When HfTa2Fe in P4/mmm is calculated with r2SCAN+rVV10, the mean density of states in a window of roughly ±0.2 eV centred on EF is 0.755 states/eV per atom, the Fermi-surface average of vF is 4.266 10⁵ m/s, the spin polarization around the Fermi energy is -2.44 % and the largest on-site spin moment is 1.435 μB. We ran PBE on rock-salt TiN and found that its mean density of states in a window of roughly ±0.2 eV centred on EF is 0.410 states/eV per atom and its Fermi-surface average of vF is 7.199 10⁵ m/s. When trigonal CuBiSe2 in P3m1 is calculated with PBEsol, the mean density of states in a window of roughly ±0.2 eV centred on EF is 0.433 states/eV per atom. When cubic Pb2HfRuO6 in Fm-3m (+2.25% uniaxial strain along [110]) is calculated with r2SCAN, the mean density of states in a window of roughly ±0.2 eV centred on EF is 0.272 states/eV per atom, the spin polarization around the Fermi energy is -100 % and the largest on-site spin moment is 1.427 μB. We ran PBE+D3(BJ) on 1T-PtSe2 in P-3m1 (+2% biaxial strain in the (0001) plane) and found that its mean density of states in a window of roughly ±0.2 eV centred on EF is 0.247 states/eV per atom, its energy difference ΔE with respect to the unstrained lattice is 9.334 meV atom⁻¹ and its mean biaxial stress (tension positive) is 3.760 GPa. We ran PBEsol on monoclinic NbWMo2 in Pm and found that its mean density of states in a window of roughly ±0.2 eV centred on EF is 0.434 states/eV per atom. We ran PBEsol on rhombohedral Hf2CN in R-3m (-0.75% uniaxial strain along [0001]) and found that its mean density of states in a window of roughly ±0.2 eV centred on EF is 0.231 states/eV per atom, its energy difference ΔE with respect to the unstrained lattice is 0.910 meV atom⁻¹ and its uniaxial stress (tension positive) is -3.219 GPa. When monoclinic CrReS4 in P2/m is calculated with r2SCAN, the mean density of states in a window of roughly ±0.2 eV centred on EF is 0.347 states/eV per atom. We ran rev-vdW-DF2 on rhombohedral NiSnS3 in R3m (+2.25% shear strain between [1-100] and [11-20]) and found that its mean density of states in a window of roughly ±0.2 eV centred on EF is 0.498 states/eV per atom, its energy difference ΔE with respect to the unstrained lattice is 1.464 meV atom⁻¹ and its τ is 1.127 GPa. We ran PBE on orthorhombic GaAlPN in Pmm2 (remark: doubtful) and found that its mean density of states in a window of roughly ±0.2 eV centred on EF is 0.040 states/eV per atom. When beta1-Ni3Si (+3.6% biaxial strain in the (111) plane, other dimensions held) is calculated with PBEsol (remark: doubtful), the mean density of states in a window of roughly ±0.2 eV centred on EF is 0.488 states/eV per atom. We ran rSCAN on trigonal NiCuSnBi in P3m1 and found that its mean density of states in a window of roughly ±0.2 eV centred on EF is 0.409 states/eV per atom.